First-principles data

According to HSE, CsAuC2 (P42/mmc, #131) has a formation energy of 0.17 eV per atom.